Q: What does rev-vdW-DF2 give for CH$_3$C adsorbed on Rh(111) (1.01 nm² cell)?
A: The eΦ at an adsorbate coverage of 8.9 per nm² is 3.32 eV, the layer-averaged Bader charge of the adsorbates at a surface density of 8.9 nm⁻² is -0.24 e, the eΦ at an adsorbate coverage of 9.9 per nm² is 3.18 eV and the layer-averaged Bader charge of the adsorbates at a surface density of 9.9 nm⁻² is -0.25 e.

Task: estimate the rev-vdW-DF2//r2SCAN+rVV10 result for the removal of one surface atom as GeO(g) on Cl-passivated Si$_{0.5}$Ge$_{0.5}$(100)-2×1 (1 Cl/dimer atom) at an added O coverage of 0.8 atoms nm⁻² (1.23 nm² cell) (remark: not checked against measurements; a rebuilt layer, which a real surface needn't reach; an upper bound; one random arrangement of the alloy).
Answer: lowest removal energy found among the sites, with any ligands supplied by the surface 4.60 eV

Task: estimate the DFT (r2SCAN) result for a free-standing 0.46 nm diameter [110] nanowire of PtAl (P213) (8 atoms per repeat, as Al4Pt4, 300 K, current along the wire) (remark: not checked against measurements; partly reconstructed from the ideal cut).
Answer: ballistic conductance G$_b$ with E$_F$ shifted by -0.2 eV 2.10 G₀, ballistic conductance G$_b$ with E$_F$ shifted by -0.1 eV 0.141 G₀, ballistic conductance G$_b$ with E$_F$ shifted by +0.1 eV 0.176 G₀ and ballistic conductance G$_b$ with E$_F$ shifted by +0.2 eV 1.64 G₀

Task: estimate the HSE06 ΔSCF on r2SCAN+rVV10 geometries result for a surface Hf atom (bonded to 5 F and O; 1.8 Å below the surface's top heavy atom) of amorphous HfO2 with 6.7 F per nm² (remark: its lab check passed, but had no case like this; one small patch, and a learned potential made the glass; the surface is metastable, as it has a lower form; its calibration, in a metal, may not carry over; less sure for a transition metal in a compound).
Answer: Hf 4f7/2 BE (vs. E$_{vac}$, one-point calibration to experiment) 23.53 eV

Task: estimate the LAK on r2SCAN geometries result for an In atom (neighbours O at 2.09, 2.09, 2.15, 2.19 and 2.26 Å; nearest metal Zn at 2.96 Å; 4.9 Å from the defect) at an O vacancy (charge +1; the missing O was bonded to 2 In, 1 Ga and 1 Zn; nearest metals Ga at 1.8 Å, In at 2.2 Å, In at 2.6 Å, Zn at 2.7 Å and Ga at 3.7 Å) in In-Ga-Zn oxide (amorphous, 3:1:2 metal atomic ratio) (remark: a learned potential made the glass; it may ionize in a larger cell; this form is never the stable one in HSE06).
Answer: s contribution to the local spin moment in the PAW sphere 0.002 electrons, p-projected spin density integrated over the atomic PAW sphere 0.001 electrons and l = 2 spin population in the atom's PAW augmentation sphere 0.000 electrons

Q: What does r2SCAN ΔSCF on r2SCAN+rVV10 geometries give for a surface Mo atom (bonded to H and 10 Mo, and to Ga of the adsorbate; 0.1 Å above the adsorbate-free surface's top heavy atom) beside intact adsorbed GaEt3 on clean (110) surface of molybdenum (coverage 0.89 per nm²) (remark: its lab check passed, but had no case like this; at best metastable, as a reacted form is lower)?
A: The Mo 3d5/2 BE (vs. E$_F$, one-point calibration to experiment) is 227.79 eV, the Mo 3d5/2 BE shift from the substrate signal is -0.11 eV, the Mo 3d5/2 core-level shift excluding final-state screening, relative to the same line of the substrate is 0.03 eV and the ΔBE_final(Mo 3d5/2) vs. substrate peak is -0.14 eV.

Q: What does scalar-relativistic r2SCAN give for an isolated system of one neutral manganese atom and one neutral palladium atom (lowest electronic state found, spin-unrestricted)?
A: The S² expectation value at an internuclear distance of 2 Å is 8.89.

Task: estimate the r2SCAN+rVV10//rev-vdW-DF2 result for CH$_3$N(CH$_2$)CHO* dissociation into CH$_3$NCHO* and CH$_2$* on Cu(111) (remark: not checked against measurements).
Answer: energy change of the surface reaction, each species adsorbed on its own 0.14 eV

Q: What does HSE06 (relaxed in HSE06) + transition-state theory with r2SCAN prefactors give for O-site vacancy in 2:1 In:Ga amorphous oxide (cation atomic ratio) (180-atom sample no. 3) (remark: a learned potential made the glass; not checked against measurements)?
A: The base-10 logarithm of the defect diffusivity in cm²/s at 100 °C in the +2 charge state is -17.5, the base-10 logarithm of the defect diffusivity in cm²/s at 200 °C in the +2 charge state is -13.9, the base-10 logarithm of the defect diffusivity in cm²/s at 300 °C in the +2 charge state is -11.5 and the base-10 logarithm of the defect diffusivity in cm²/s at 400 °C in the +2 charge state is -9.8.

Task: estimate the hybrid DFT (HSE06) result for Sn$_\text{i}$ diffusion in beta-gallia (#12) (path: the lowest for long-range travel along one line, charge +2) (remark: not checked against measurements).
Answer: diffusion barrier 1.11 eV

Task: estimate the r2SCAN ΔSCF result for the mean line of the regular Hf atoms 3 to 5.5 Å from the metal in the amorphous HfO2 in a stack of HfO$_2$ (amorphous) between the (110) faces of two tungsten electrodes (remark: one small model of the interface; the stack has a lower, rebuilt form; the oxide's binding energies are probably too high).
Answer: ΔE$_B$(Hf 4f) relative to HfF$_4$ vapor (solid referred to the Fermi level, vapor to the vacuum level) -8.48 eV

Task: estimate the binary-encounter-Bethe (BEB) theory on Hartree-Fock orbitals with an ωB97M-V threshold result for gaseous SeH(NEtMe) (name: (ethylmethylamido)hydridoselenium) (remark: not checked against measurements).
Answer: electron-impact TICS at 70 eV 14.6 Å², electron-impact TICS at 100 eV 14.1 Å², electron-impact TICS at 200 eV 11.0 Å², electron-impact TICS at 500 eV 6.36 Å² and electron-impact TICS at 1000 eV 3.83 Å²